DFT results

Task: estimate the r2SCAN result for rhombohedral Nb₃Ta₂Ti (space group R3̄m).
Answer: density 10.52 g/cm3, nearest-neighbor distance averaged over all atoms 2.808 Å, unit-cell edge length a 5.288 Å, c-axis length 13.46 Å and ⟨d⟩ from the Ti site to its 6 NNs 2.713 Å

Task: estimate the r2SCAN result for rhombohedral O₃Sc₂ (space group R3̄).
Answer: density 3.724 g/cm3, nearest-neighbor distance averaged over all atoms 2.058 Å, unit-cell edge length a 5.385 Å, c-axis length 14.69 Å and ⟨d⟩ from the O site to its 4 NNs 2.131 Å
Experimentally, O3Sc2 (cubic, Ia-3) has a density of 3.86 g/cm³ (293 K).

Q: What does r2SCAN give for half-Heusler CoSbTi (space group F4̄3m) (-3% uniaxial strain parallel to [110])?
A: The density is 7.669 g/cm3, the nearest-neighbor distance averaged over all atoms is 2.490 Å, the shortest Co–neighbor distance in the first coordination shell is 2.480 Å, the longest Co bond length in the first coordination shell is 2.569 Å and the mean lateral strain ε_lat is 0.895 %.

Q: What does r2SCAN give for cubic F₆HfNb (space group Fm3̄m) (remark: doubtful: a missing or small moment may come from starting with too little spin, or none)?
A: The density is 4.465 g/cm3, the nearest-neighbor distance averaged over all atoms is 2.038 Å, the unit-cell edge length a is 8.307 Å and the ⟨d⟩ from the Nb site to its 6 NNs is 2.129 Å.

Task: estimate the r2SCAN result for orthorhombic CaF₄Sr (space group Cmmm).
Answer: density 3.203 g/cm3, nearest-neighbor distance averaged over all atoms 2.286 Å, unit-cell edge length a 7.522 Å, lattice parameter b 7.582 Å, c-axis length 3.704 Å and ⟨d⟩ from the F site to its 3 NNs 2.344 Å

Task: estimate the r2SCAN result for monoclinic AlIn₃S₄Se₂ (space group Cm).
Answer: density 3.704 g/cm3, nearest-neighbor distance averaged over all atoms 2.396 Å, unit-cell edge length a 12.87 Å, lattice parameter b 7.393 Å, c-axis length 7.170 Å and β (conventional cell) 120.2 degrees

Q: What does r2SCAN give for zinc-blende SeZn (space group F4̄3m) (+2.25% uniaxial strain parallel to [110])?
A: The density is 5.226 g/cm3, the nearest-neighbor distance averaged over all atoms is 2.455 Å, the shortest Se–neighbor distance in the first coordination shell is 2.455 Å, the longest Se bond length in the first coordination shell is 2.468 Å and the mean lateral strain ε_lat is -0.660 %.
When unstrained SeZn (F-43m) is measured, the density is 5.3 g/cm³ (polycrystal, hot-pressed).

Task: estimate the r2SCAN result for hexagonal Ga₂N (space group P6₃mc).
Answer: density 6.838 g/cm3, nearest-neighbor distance averaged over all atoms 2.142 Å, unit-cell edge length a 3.059 Å, c-axis length 9.195 Å and ⟨d⟩ from the Ga site to its 3 NNs 2.155 Å

Q: What does r2SCAN give for MgGa2Se4 (space group P-42m)?
A: The density is 4.480 g/cm3, the nearest-neighbor distance averaged over all atoms is 2.450 Å, the unit-cell edge length a is 5.484 Å, the c-axis length is 5.911 Å and the ⟨d⟩ from the Ga site to its 4 NNs is 2.432 Å.

Task: estimate the r2SCAN result for ZnHgPb2O6 (space group R3).
Answer: density 9.710 g/cm3, nearest-neighbor distance averaged over all atoms 2.119 Å, unit-cell edge length a 5.607 Å, c-axis length 14.63 Å, average nearest-neighbor distance around Zn (CN = 6) 2.145 Å and average nearest-neighbor distance around Hg (CN = 6) 2.493 Å

Task: estimate the r2SCAN result for monoclinic Br₄CsOTa (space group C2).
Answer: density 4.962 g/cm3, nearest-neighbor distance averaged over all atoms 2.486 Å, unit-cell edge length a 13.66 Å, lattice parameter b 3.967 Å, c-axis length 8.503 Å and β (conventional cell) 109.4 degrees

Q: What does r2SCAN give for Cd2SeO (space group Cm)?
A: The density is 6.340 g/cm3, the nearest-neighbor distance averaged over all atoms is 2.330 Å, the unit-cell edge length a is 13.41 Å, the lattice parameter b is 4.106 Å, the c-axis length is 6.772 Å and the β (conventional cell) is 116.0 degrees.

Task: estimate the r2SCAN result for CdZn2Se3 (space group Imm2).
Answer: density 5.401 g/cm3, nearest-neighbor distance averaged over all atoms 2.483 Å, unit-cell edge length a 4.094 Å, lattice parameter b 12.34 Å, c-axis length 5.844 Å and ⟨d⟩ from the Se site to its 4 NNs 2.522 Å

Task: estimate the r2SCAN result for orthorhombic AlGa₂In₂N₅ (space group Imm2).
Answer: density 6.092 g/cm3, nearest-neighbor distance averaged over all atoms 1.961 Å, unit-cell edge length a 3.285 Å, lattice parameter b 16.74 Å, c-axis length 4.621 Å and ⟨d⟩ from the N site to its 4 NNs 2.027 Å

Task: estimate the r2SCAN result for orthorhombic AuBr₃ClK₂ (space group Amm2).
Answer: density 3.958 g/cm3, nearest-neighbor distance averaged over all atoms 2.730 Å, unit-cell edge length a 4.215 Å, lattice parameter b 10.24 Å, c-axis length 10.70 Å and mean shortest distance from Br to any other atom 2.569 Å

Task: estimate the r2SCAN result for tetragonal Ag₂CdO₄Si (space group I4̄2m).
Answer: density 6.173 g/cm3, nearest-neighbor distance averaged over all atoms 1.885 Å, unit-cell edge length a 4.645 Å, c-axis length 10.48 Å and ⟨d⟩ from the Cd site to its 4 NNs 2.183 Å